Calculated properties

CoSi2 (Fm-3m), free-standing 1.24 nm thick (100) film, 9 atomic layers, both faces Si-terminated, with 7.1 Cl atoms/nm² adsorbed in an ordered layer on the top face; RPBE on rescaled r²SCAN geometries (remark: not checked against measurements); energy of adsorption per chlorine atom from 1/2 Cl2, negative when bound, neglecting zero-point vibrations: -1.83 eV
NiSi (Pnma), free-standing 0.84 nm thick (001) film, 12 atomic layers, both faces Si-terminated and cut 0.59 Å above the next Ni layer, with 5.9 Cl atoms/nm² adsorbed in an ordered layer on the top face; RPBE on rescaled r²SCAN geometries (remark: not checked against measurements); energy of adsorption per chlorine atom from 1/2 Cl2, negative when bound, neglecting zero-point vibrations: -2.07 eV